{"formula": "α-quartz silica", "case": "S–vacancy defect pair (S_O–V_O), net spin 1 μB at charge +1 and 0 μB at charge 0, in a metastable form at charge 0", "xc": "DD-r2SCAN", "remark": "one charge is never the lowest (negative U); such values missed their lab check", "vertical emission energy if radiative (electron capture at charge +1) [eV]": 2.24, "vertical photoionization energy (electron release from charge 0) [eV]": 5.31, "vertical emission energy if radiative (hole capture at charge 0) [eV]": 5.27, "vertical photoionization energy (hole release from charge +1) [eV]": 8.34}
{"formula": "monoclinic zirconia", "sg": "No. 14", "case": "Mo replacing Zr (Mo_Zr), net spin 2 μB at charge 0 and 3 μB at charge -1", "xc": "DD-r2SCAN", "remark": "such values missed their lab check", "vertical emission energy if radiative (electron capture at charge 0) [eV]": 0.43, "vertical photoionization energy (electron release from charge -1) [eV]": 3.16}
{"formula": "wurtzite GaN", "sg": "P63mc", "case": "Sr on Ga's site, net spin 2 μB at charge +1 and 1 μB at charge 0", "xc": "DD-r2SCAN", "remark": "such values missed their lab check", "vertical emission energy if radiative (electron capture at charge +1) [eV]": 2.47, "vertical photoionization energy (hole release from charge +1) [eV]": 1.22}
{"formula": "β-gallium oxide", "case": "As replacing O (As_O), on the O site with 3 Ga neighbours at a mean 1.91 Å, net spin 1 μB at charge +2 and 0 μB at charge +1, in a metastable form at charge +1", "xc": "r2SCAN meta-GGA", "remark": "one charge is never the lowest (negative U); such energies were too low in their lab check", "vertical emission energy if radiative (electron capture at charge +2) [eV]": 0.59, "vertical photoionization energy (electron release from charge +1) [eV]": 2.61}